Simulation summary

## bare, unpassivated NiSi(010) (space group No. 62, Pnma setting, b shortest), C atom (in C4F5; bonded to F and 2 C, and to Si of the surface) of reacted hexafluorobutadiene (split into C4F5 (on Ni and Si) and F (on Si)), surface concentration Γ = 0.89 nm⁻²
r2SCAN+rVV10 results
remark: the thin slab distorts; the surface is metastable, as it has a lower form; other products may be lower
bond length C-F: 1.40 Å
shortest bond length C-C: 1.50 Å
longest bond length C-C: 1.54 Å
bond length C-Si (to the surface): 1.98 Å
height above the adsorbate-free surface's top heavy atom: 1.6 Å

## clean Cu(111), C atom (bonded to 3 F, and to Cu of the surface) of intact adsorbed CF3, surface concentration Γ = 1.14 nm⁻²
r2SCAN+rVV10 results
bond length C-F: 1.37 Å
bond length C-Cu (to the surface): 1.97 Å
height above the adsorbate-free surface's top heavy atom: 2.1 Å

## gaseous trifluoroiodomethane (CF3I), C atom (bonded to 3 F and I), isolated molecule
r2SCAN+rVV10 results
bond length C-F: 1.33 Å
bond length C-I: 2.16 Å